Computed values

Calculations on gaseous Si(CH3)3(OH) (10 Pa in 100 Pa of N2) with unimolecular rate theory on ωB97M-V//PBE0-D3(BJ) (remark: this method missed its lab check on main-group rates; faster routes may be missing) yield a log10 of the total unimolecular decomposition rate constant in s⁻¹ at 100 °C, one-step channels of -23.8, a log10 of the total unimolecular decomposition rate constant in s⁻¹ at 200 °C, one-step channels of -16.0, a log10 of the total unimolecular decomposition rate constant in s⁻¹ at 300 °C, one-step channels of -11.0, a log10 of the total unimolecular decomposition rate constant in s⁻¹ at 400 °C, one-step channels of -7.4 and a temperature giving a total first-order rate constant of 0.01 s⁻¹ for one-step unimolecular decomposition of 645 °C.
Calculations on gaseous Ti(N(CH3)2)3Cp (10 Pa in 100 Pa of N2) with unimolecular rate theory on r2SCAN-D4//PBE0-D3(BJ) (remark: the same calculation in ωB97M-V missed its lab check on main-group rates) yield a log10 of the total unimolecular decomposition rate constant in s⁻¹ at 100 °C, one-step channels of -3.8, a log10 of the total unimolecular decomposition rate constant in s⁻¹ at 200 °C, one-step channels of -0.2, a log10 of the total unimolecular decomposition rate constant in s⁻¹ at 300 °C, one-step channels of 2.0, a log10 of the total unimolecular decomposition rate constant in s⁻¹ at 400 °C, one-step channels of 3.6 and a temperature giving a total first-order rate constant of 0.01 s⁻¹ for one-step unimolecular decomposition of 140 °C.
Calculations on gaseous Zr(CH3O)(MeCp)2(CH3) (10 Pa in 100 Pa of N2) with unimolecular rate theory on r2SCAN-D4//PBE0-D3(BJ) (remark: the same calculation in ωB97M-V missed its lab check on main-group rates) yield a log10 of the total unimolecular decomposition rate constant in s⁻¹ at 100 °C, one-step channels of -5.7, a log10 of the total unimolecular decomposition rate constant in s⁻¹ at 200 °C, one-step channels of -1.9, a log10 of the total unimolecular decomposition rate constant in s⁻¹ at 300 °C, one-step channels of 0.6, a log10 of the total unimolecular decomposition rate constant in s⁻¹ at 400 °C, one-step channels of 2.4 and a temperature giving a total first-order rate constant of 0.01 s⁻¹ for one-step unimolecular decomposition of 195 °C.
Calculations on gaseous Zn(C2H5)(hfac) (10 Pa in 100 Pa of N2, hfac: hexafluoroacetylacetonate) with unimolecular rate theory on r2SCAN-D4//PBE0-D3(BJ) (remark: the same calculation in ωB97M-V missed its lab check on main-group rates) yield a log10 of the total unimolecular decomposition rate constant in s⁻¹ at 100 °C, one-step channels of -13.4, a log10 of the total unimolecular decomposition rate constant in s⁻¹ at 200 °C, one-step channels of -7.9, a log10 of the total unimolecular decomposition rate constant in s⁻¹ at 300 °C, one-step channels of -4.0, a log10 of the total unimolecular decomposition rate constant in s⁻¹ at 400 °C, one-step channels of -0.7 and a temperature giving a total first-order rate constant of 0.01 s⁻¹ for one-step unimolecular decomposition of 360 °C.
Calculations on gaseous PtO2 (10 Pa in 100 Pa of N2) with unimolecular rate theory on r2SCAN-D4//PBE0-D3(BJ) (remark: the same calculation in ωB97M-V missed its lab check on main-group rates) yield a log10 of the total unimolecular decomposition rate constant in s⁻¹ at 100 °C, one-step channels of -44.2, a log10 of the total unimolecular decomposition rate constant in s⁻¹ at 200 °C, one-step channels of -32.6, a log10 of the total unimolecular decomposition rate constant in s⁻¹ at 300 °C, one-step channels of -25.1 and a log10 of the total unimolecular decomposition rate constant in s⁻¹ at 400 °C, one-step channels of -19.9.
With unimolecular rate theory on ωB97M-V//PBE0-D3(BJ), we obtain for gaseous HCOOH (10 Pa in 100 Pa of N2) (remark: this method missed its lab check on main-group rates) a log10 of the total unimolecular decomposition rate constant in s⁻¹ at 100 °C, one-step channels of -26.7, a log10 of the total unimolecular decomposition rate constant in s⁻¹ at 200 °C, one-step channels of -18.4, a log10 of the total unimolecular decomposition rate constant in s⁻¹ at 300 °C, one-step channels of -13.1, a log10 of the total unimolecular decomposition rate constant in s⁻¹ at 400 °C, one-step channels of -9.4 and a temperature giving a total first-order rate constant of 0.01 s⁻¹ for one-step unimolecular decomposition of 765 °C.
Calculations on gaseous Zn(C2H5)I (10 Pa in 100 Pa of N2) with unimolecular rate theory on ωB97M-V//PBE0-D3(BJ) (remark: this method missed its lab check on main-group rates) yield a log10 of the total unimolecular decomposition rate constant in s⁻¹ at 100 °C, one-step channels of -16.4, a log10 of the total unimolecular decomposition rate constant in s⁻¹ at 200 °C, one-step channels of -10.2, a log10 of the total unimolecular decomposition rate constant in s⁻¹ at 300 °C, one-step channels of -6.1, a log10 of the total unimolecular decomposition rate constant in s⁻¹ at 400 °C, one-step channels of -3.1 and a temperature giving a total first-order rate constant of 0.01 s⁻¹ for one-step unimolecular decomposition of 450 °C.
With unimolecular rate theory on CCSD(T)//PBE0-D3(BJ), we obtain for gaseous Al(N(CH3)2)2Cp (10 Pa in 100 Pa of N2) (remark: the same calculation in ωB97M-V missed its lab check on main-group rates) a log10 of the total unimolecular decomposition rate constant in s⁻¹ at 100 °C, one-step channels of -12.0, a log10 of the total unimolecular decomposition rate constant in s⁻¹ at 200 °C, one-step channels of -6.7, a log10 of the total unimolecular decomposition rate constant in s⁻¹ at 300 °C, one-step channels of -3.2, a log10 of the total unimolecular decomposition rate constant in s⁻¹ at 400 °C, one-step channels of -0.7 and a temperature giving a total first-order rate constant of 0.01 s⁻¹ for one-step unimolecular decomposition of 345 °C.